First-principles data

v2-sregTM run on orthorhombic Ti2Fe7 (Fmmm, #69) (remark: doubtful) finished: magnetization M = 1.3 μB/atom
MACE-MPA-0 (machine-learned potential) run on tetragonal WIr2Co (I4/mmm, #139) finished: arithmetic mean of the Voigt and Reuss shear moduli = 180.9 GPa, Young's modulus E in the Hill approximation = 457.5 GPa, energy difference ΔE with respect to the Cmcm phase = 46.09 meV/atom, polycrystalline Poisson's ratio ν (Hill average) = 0.264, aggregate compressional wave velocity VP = 5.506 km s⁻¹, polycrystalline transverse sound velocity = 3.116 km s⁻¹
r2SCAN run on tetragonal Pt2Zr2O (P4/mmm, #123) finished: ρ = 12.26 g/cm^3, average nearest-neighbor distance ⟨dNN⟩ = 2.330 angstrom, lattice parameter a = 4.301 angstrom, lattice constant c = 4.311 angstrom, mean radius of the first coordination shell around the platinum site = 2.917 angstrom
HSE06 run on monoclinic Mg2IrO4 (P2/m, #10) finished: magnetization M = 0.1 μB/atom